Task: estimate the ωB97X-D3(BJ) result for the product complex of the gas-phase reaction Al(CH3CH(CH3)O)(CH3)2 + SiH(OSiH3)3 → AlH(CH3CH(CH3)O)(CH3) + Si(CH3)(OSiH3)3 (singlet; second reactant: a molecular model of a hydride; surface modeled: silica).
Answer: molar entropy at 298 K and 1 bar referenced to the isolated reactants -232.0 J/(mol K), Al···O separation in the additional bonding contact between the reactants 1.87 angstrom, MBO(Al–O) for the additional bond between reactants 1 and 2 0.59, O···Si separation in the additional bonding contact between the reactants 1.94 angstrom, MBO(O–Si) for the additional bond between reactants 1 and 2 0.55 and Σq_Hirshfeld (atoms of reactant 1) 0.17 e

Q: What does ωB97X-D3(BJ) give for the entrance-channel complex of the gas-phase SiCl3(CH2CH2CH3) + Si(OH)(OSiH3)3 → SiCl2(OH)(CH2CH2CH3) + SiCl(OSiH3)3 reaction (singlet; second reactant: a molecular model of a lone silanol; surface modeled: silica)?
A: The molar entropy at 298 K and 1 bar referenced to the isolated reactants is -191.1 J/(mol K) and the Σq_Hirshfeld (atoms of reactant 1) is 0.10 e.